Simulation summary

[DD-r2SCAN] silicon, Sn_Si-Zn_Si pair, charge-state-specific ground-state geometry: algebraically smallest eigenvalue of P_ij, the elastic dipole tensor, in the -2 charge state with E_F at the valence-band edge (positive if the crystal expands) = 7.2 eV, middle principal elastic dipole moment at charge -2, Fermi level at VBM (sign convention: positive expands the crystal) = 8.1 eV, highest principal component of the elastic dipole tensor, P_max (charge state -2, Fermi level at the valence band maximum, positive for expansion of the host) = 8.1 eV
[DFT-HSE06] cubic Sc2O3 (Ia-3), interstitial Co, in the lowest form on its migration path (remark: the supercell may bias an open shell's anisotropy; not checked against measurements): algebraically smallest eigenvalue of P_ij, the elastic dipole tensor, in the +1 charge state with E_F at the valence-band edge (positive if the crystal expands) = 6.7 eV, middle principal elastic dipole moment at charge +1, Fermi level at VBM (sign convention: positive expands the crystal) = 6.7 eV, highest principal component of the elastic dipole tensor, P_max (charge state +1, Fermi level at the valence band maximum, positive for expansion of the host) = 7.6 eV
[DD-r2SCAN] monoclinic hafnium oxide, F_O-Zr_Hf pair, charge-state-specific ground-state geometry (remark: not checked against measurements): algebraically smallest eigenvalue of P_ij, the elastic dipole tensor, in the -1 charge state with E_F at the valence-band edge (positive if the crystal expands) = 1.8 eV, middle principal elastic dipole moment at charge -1, Fermi level at VBM (sign convention: positive expands the crystal) = 4.3 eV, highest principal component of the elastic dipole tensor, P_max (charge state -1, Fermi level at the valence band maximum, positive for expansion of the host) = 13.1 eV
[DD-r2SCAN] β-silicon nitride, C_N-C_Si pair, charge-state-specific ground-state geometry (remark: not checked against measurements): algebraically smallest eigenvalue of P_ij, the elastic dipole tensor, in the -1 charge state with E_F at the valence-band edge (positive if the crystal expands) = -11.6 eV, middle principal elastic dipole moment at charge -1, Fermi level at VBM (sign convention: positive expands the crystal) = -3.4 eV, highest principal component of the elastic dipole tensor, P_max (charge state -1, Fermi level at the valence band maximum, positive for expansion of the host) = 6.9 eV
[DD-r2SCAN] indium phosphide, Cd_In-Si_In pair, charge-state-specific ground-state geometry: lowest principal value of the force dipole tensor at defect charge q = 0 (positive when it dilates the crystal) = -8.0 eV, middle principal value of the elastic dipole tensor P_ij at q = 0 (positive = expands the crystal) = -7.7 eV, elastic dipole tensor, max. principal value (q = 0, > 0 for expansion) = -7.3 eV
[DFT-r2SCAN] sinoite (disilicon dinitride oxide), F_O-P_Si pair, charge-state-specific ground-state geometry (remark: not checked against measurements): algebraically smallest eigenvalue of P_ij, the elastic dipole tensor, in the -2 charge state with E_F at the valence-band edge (positive if the crystal expands) = 14.0 eV, middle principal elastic dipole moment at charge -2, Fermi level at VBM (sign convention: positive expands the crystal) = 17.6 eV, highest principal component of the elastic dipole tensor, P_max (charge state -2, Fermi level at the valence band maximum, positive for expansion of the host) = 22.0 eV
[DFT-HSE06] bixbyite yttrium oxide, Co_Y center, charge-state-specific ground-state geometry (remark: the supercell may bias an open shell's anisotropy; not checked against measurements): algebraically smallest eigenvalue of P_ij, the elastic dipole tensor, in the -1 charge state with E_F at the valence-band edge (positive if the crystal expands) = -6.4 eV, middle principal elastic dipole moment at charge -1, Fermi level at VBM (sign convention: positive expands the crystal) = -6.4 eV, highest principal component of the elastic dipole tensor, P_max (charge state -1, Fermi level at the valence band maximum, positive for expansion of the host) = -2.5 eV
[DFT-PBEsol] rutile tin dioxide (P42/mnm, #136), Ag_i center, in the lowest-energy configuration along its migration path (remark: not checked against measurements): algebraically smallest eigenvalue of P_ij, the elastic dipole tensor, in the +1 charge state with E_F at the valence-band edge (positive if the crystal expands) = 12.1 eV, middle principal elastic dipole moment at charge +1, Fermi level at VBM (sign convention: positive expands the crystal) = 15.7 eV, highest principal component of the elastic dipole tensor, P_max (charge state +1, Fermi level at the valence band maximum, positive for expansion of the host) = 15.7 eV
[DFT-HSE06] gallium arsenide, As_Ga-Zn_Ga pair, charge-state-specific ground-state geometry: lowest principal value of the force dipole tensor at defect charge q = 0 (positive when it dilates the crystal) = 1.6 eV, middle principal value of the elastic dipole tensor P_ij at q = 0 (positive = expands the crystal) = 3.3 eV, elastic dipole tensor, max. principal value (q = 0, > 0 for expansion) = 3.6 eV
[DD-r2SCAN] magnesium oxide, Al_Mg-N_O pair, charge-state-specific ground-state geometry (remark: the pair may not be bound; the supercell may bias an open shell's anisotropy; not checked against measurements): algebraically smallest eigenvalue of P_ij, the elastic dipole tensor, in the +2 charge state with E_F at the valence-band edge (positive if the crystal expands) = 2.0 eV, middle principal elastic dipole moment at charge +2, Fermi level at VBM (sign convention: positive expands the crystal) = 3.8 eV, highest principal component of the elastic dipole tensor, P_max (charge state +2, Fermi level at the valence band maximum, positive for expansion of the host) = 3.8 eV
[DFT-r2SCAN] α-quartz germanium dioxide, Cl_O-V_O pair, in the lowest-energy configuration along its migration path (remark: the pair may not be bound; a rival form or path lies close; depends on the cell's size; not checked against measurements): algebraically smallest eigenvalue of P_ij, the elastic dipole tensor, in the +3 charge state with E_F at the valence-band edge (positive if the crystal expands) = -9.2 eV, middle principal elastic dipole moment at charge +3, Fermi level at VBM (sign convention: positive expands the crystal) = 4.6 eV, highest principal component of the elastic dipole tensor, P_max (charge state +3, Fermi level at the valence band maximum, positive for expansion of the host) = 6.0 eV
[DFT-HSE06] α-alumina (R-3c, #167), Ge_Al-Mg_Al pair, charge-state-specific ground-state geometry (remark: the pair may not be bound; not checked against measurements): algebraically smallest eigenvalue of P_ij, the elastic dipole tensor, in the -2 charge state with E_F at the valence-band edge (positive if the crystal expands) = 10.8 eV, middle principal elastic dipole moment at charge -2, Fermi level at VBM (sign convention: positive expands the crystal) = 36.0 eV, highest principal component of the elastic dipole tensor, P_max (charge state -2, Fermi level at the valence band maximum, positive for expansion of the host) = 39.4 eV
[DFT-HSE06] 4H-silicon carbide (P63mc, #186), vanadium atom occupying a Si lattice site neighboring interstitial C, charge-state-specific ground-state geometry (remark: the spin is unsure; not checked against measurements): algebraically smallest eigenvalue of P_ij, the elastic dipole tensor, in the +1 charge state with E_F at the valence-band edge (positive if the crystal expands) = 17.1 eV, middle principal elastic dipole moment at charge +1, Fermi level at VBM (sign convention: positive expands the crystal) = 17.1 eV, highest principal component of the elastic dipole tensor, P_max (charge state +1, Fermi level at the valence band maximum, positive for expansion of the host) = 19.5 eV
[DFT-r2SCAN] wurtzite GaN (P63mc), Ge on Ga's site next to Li on Ga's site, in its lowest form at each charge (remark: not checked against measurements): lowest principal value of the force dipole tensor at defect charge q = 0 (positive when it dilates the crystal) = -2.4 eV, middle principal value of the elastic dipole tensor P_ij at q = 0 (positive = expands the crystal) = 1.9 eV, elastic dipole tensor, max. principal value (q = 0, > 0 for expansion) = 2.1 eV
[DFT-HSE06] alpha-quartz silica (P3221, #154), Hf_Si-S_O pair, charge-state-specific ground-state geometry (remark: the supercell may bias an open shell's anisotropy; not checked against measurements): algebraically smallest eigenvalue of P_ij, the elastic dipole tensor, in the +1 charge state with E_F at the valence-band edge (positive if the crystal expands) = -2.8 eV, middle principal elastic dipole moment at charge +1, Fermi level at VBM (sign convention: positive expands the crystal) = 3.3 eV, highest principal component of the elastic dipole tensor, P_max (charge state +1, Fermi level at the valence band maximum, positive for expansion of the host) = 13.2 eV
[DFT-HSE06] β-gallium oxide (C2/m, #12), S_O-Ga_i pair, charge-state-specific ground-state geometry (remark: not checked against measurements): algebraically smallest eigenvalue of P_ij, the elastic dipole tensor, in the +1 charge state with E_F at the valence-band edge (positive if the crystal expands) = 32.5 eV, middle principal elastic dipole moment at charge +1, Fermi level at VBM (sign convention: positive expands the crystal) = 36.3 eV, highest principal component of the elastic dipole tensor, P_max (charge state +1, Fermi level at the valence band maximum, positive for expansion of the host) = 45.8 eV
[DFT-r2SCAN] zincblende boron nitride, Be_B-Mg_B pair, charge-state-specific ground-state geometry (remark: not checked against measurements): algebraically smallest eigenvalue of P_ij, the elastic dipole tensor, in the -1 charge state with E_F at the valence-band edge (positive if the crystal expands) = 23.5 eV, middle principal elastic dipole moment at charge -1, Fermi level at VBM (sign convention: positive expands the crystal) = 34.3 eV, highest principal component of the elastic dipole tensor, P_max (charge state -1, Fermi level at the valence band maximum, positive for expansion of the host) = 34.4 eV
[DFT-r2SCAN] rocksalt zirconium nitride, Ni_Zr-V_Zr pair, in the lowest-energy configuration along its migration path (remark: a rival form or path lies close; not checked against measurements): minimum principal component of the elastic dipole tensor (positive = expansive) = -11.2 eV, second-largest principal component of the elastic dipole tensor (positive if the defect expands the lattice) = -5.5 eV, largest eigenvalue of the defect force-dipole tensor (positive when the defect expands the lattice) = -2.0 eV
[DD-r2SCAN] wurtzite AlN (P63mc), Ti on Al's site next to Zn on Al's site, in its lowest form at each charge (remark: not checked against measurements): lowest principal value of the force dipole tensor at defect charge q = 0 (positive when it dilates the crystal) = 6.4 eV, middle principal value of the elastic dipole tensor P_ij at q = 0 (positive = expands the crystal) = 9.9 eV, elastic dipole tensor, max. principal value (q = 0, > 0 for expansion) = 10.0 eV
[DFT-r2SCAN] zinc-blende CdTe (F-43m), vacancy of Te next to a vacancy of Te, in its lowest form at each charge (remark: the pair may not be bound; not checked against measurements): algebraically smallest eigenvalue of P_ij, the elastic dipole tensor, in the +4 charge state with E_F at the valence-band edge (positive if the crystal expands) = 21.0 eV, middle principal elastic dipole moment at charge +4, Fermi level at VBM (sign convention: positive expands the crystal) = 21.6 eV, highest principal component of the elastic dipole tensor, P_max (charge state +4, Fermi level at the valence band maximum, positive for expansion of the host) = 21.8 eV
[DFT-r2SCAN] CuAu-I ordered In0.5Ga0.5As, Pt_Ga center, ordered phase of the alloy, minimum-energy defect configuration at each q (remark: not checked against measurements): lowest principal value of the force dipole tensor at defect charge q = 0 (positive when it dilates the crystal) = -5.8 eV, middle principal value of the elastic dipole tensor P_ij at q = 0 (positive = expands the crystal) = -1.9 eV, elastic dipole tensor, max. principal value (q = 0, > 0 for expansion) = 4.5 eV
[DFT-PBEsol] HfSiO4 (I41/amd), S on O's site next to a vacancy of O, in the lowest form on its migration path (remark: not checked against measurements): algebraically smallest eigenvalue of P_ij, the elastic dipole tensor, in the +2 charge state with E_F at the valence-band edge (positive if the crystal expands) = 2.9 eV, middle principal elastic dipole moment at charge +2, Fermi level at VBM (sign convention: positive expands the crystal) = 11.8 eV, highest principal component of the elastic dipole tensor, P_max (charge state +2, Fermi level at the valence band maximum, positive for expansion of the host) = 19.2 eV
[DFT-HSE06] α-beryllium oxide, B_Be-B_Be pair, charge-state-specific ground-state geometry (remark: the pair may not be bound; not checked against measurements): algebraically smallest eigenvalue of P_ij, the elastic dipole tensor, in the +2 charge state with E_F at the valence-band edge (positive if the crystal expands) = -9.0 eV, middle principal elastic dipole moment at charge +2, Fermi level at VBM (sign convention: positive expands the crystal) = -8.8 eV, highest principal component of the elastic dipole tensor, P_max (charge state +2, Fermi level at the valence band maximum, positive for expansion of the host) = 2.8 eV
[DFT-HSE06] cubic boron arsenide, Hf_i center, in the lowest-energy configuration along its migration path (remark: not checked against measurements): algebraically smallest eigenvalue of P_ij, the elastic dipole tensor, in the +2 charge state with E_F at the valence-band edge (positive if the crystal expands) = 21.8 eV, middle principal elastic dipole moment at charge +2, Fermi level at VBM (sign convention: positive expands the crystal) = 26.6 eV, highest principal component of the elastic dipole tensor, P_max (charge state +2, Fermi level at the valence band maximum, positive for expansion of the host) = 26.6 eV
[DD-r2SCAN] zinc-blende ZnSe (F-43m), vacancy of Zn, in its lowest form at each charge (remark: not checked against measurements): lowest principal value of the force dipole tensor at defect charge q = 0 (positive when it dilates the crystal) = -4.3 eV, middle principal value of the elastic dipole tensor P_ij at q = 0 (positive = expands the crystal) = 1.3 eV, elastic dipole tensor, max. principal value (q = 0, > 0 for expansion) = 3.4 eV
[DFT-r2SCAN] rhombohedral LaAlO3 (R-3c), N on O's site next to N on O's site, in its lowest form at each charge (remark: rough, as the host's stress is far from linear; depends on the cell's size; not checked against measurements): algebraically smallest eigenvalue of P_ij, the elastic dipole tensor, in the +4 charge state with E_F at the valence-band edge (positive if the crystal expands) = 20.1 eV, middle principal elastic dipole moment at charge +4, Fermi level at VBM (sign convention: positive expands the crystal) = 23.4 eV, highest principal component of the elastic dipole tensor, P_max (charge state +4, Fermi level at the valence band maximum, positive for expansion of the host) = 29.3 eV
[DFT-r2SCAN] anatase titanium dioxide (I41/amd, #141), Br_i center, in the lowest-energy configuration along its migration path (remark: not checked against measurements): algebraically smallest eigenvalue of P_ij, the elastic dipole tensor, in the -1 charge state with E_F at the valence-band edge (positive if the crystal expands) = 11.7 eV, middle principal elastic dipole moment at charge -1, Fermi level at VBM (sign convention: positive expands the crystal) = 26.7 eV, highest principal component of the elastic dipole tensor, P_max (charge state -1, Fermi level at the valence band maximum, positive for expansion of the host) = 28.5 eV
[DFT-r2SCAN] hexagonal La2O3 (P-3m1), Hf on La's site next to Zr on La's site, in its lowest form at each charge (remark: not checked against measurements): lowest principal value of the force dipole tensor at defect charge q = 0 (positive when it dilates the crystal) = -16.1 eV, middle principal value of the elastic dipole tensor P_ij at q = 0 (positive = expands the crystal) = -6.1 eV, elastic dipole tensor, max. principal value (q = 0, > 0 for expansion) = -1.1 eV
[DFT-r2SCAN] C (Fd-3m), B on C's site next to Sn on C's site, in its lowest form at each charge (remark: the pair may not be bound): algebraically smallest eigenvalue of P_ij, the elastic dipole tensor, in the -1 charge state with E_F at the valence-band edge (positive if the crystal expands) = 52.0 eV, middle principal elastic dipole moment at charge -1, Fermi level at VBM (sign convention: positive expands the crystal) = 52.0 eV, highest principal component of the elastic dipole tensor, P_max (charge state -1, Fermi level at the valence band maximum, positive for expansion of the host) = 52.9 eV
[DD-r2SCAN] aluminum arsenide, Cu_Al center, charge-state-specific ground-state geometry (remark: the spin is unsure; not checked against measurements): lowest principal value of the force dipole tensor at defect charge q = 0 (positive when it dilates the crystal) = -4.2 eV, middle principal value of the elastic dipole tensor P_ij at q = 0 (positive = expands the crystal) = -3.4 eV, elastic dipole tensor, max. principal value (q = 0, > 0 for expansion) = 2.4 eV
[DFT-HSE06] zincblende zinc sulfide (F-43m, #216), Na_Zn-H_i pair, charge-state-specific ground-state geometry (remark: the pair may not be bound; not checked against measurements): algebraically smallest eigenvalue of P_ij, the elastic dipole tensor, in the -2 charge state with E_F at the valence-band edge (positive if the crystal expands) = 7.2 eV, middle principal elastic dipole moment at charge -2, Fermi level at VBM (sign convention: positive expands the crystal) = 7.3 eV, highest principal component of the elastic dipole tensor, P_max (charge state -2, Fermi level at the valence band maximum, positive for expansion of the host) = 9.3 eV
[DFT-r2SCAN] gallium phosphide, Cd_Ga-O_P pair, charge-state-specific ground-state geometry (remark: not checked against measurements): lowest principal value of the force dipole tensor at defect charge q = 0 (positive when it dilates the crystal) = -5.5 eV, middle principal value of the elastic dipole tensor P_ij at q = 0 (positive = expands the crystal) = -5.5 eV, elastic dipole tensor, max. principal value (q = 0, > 0 for expansion) = -3.1 eV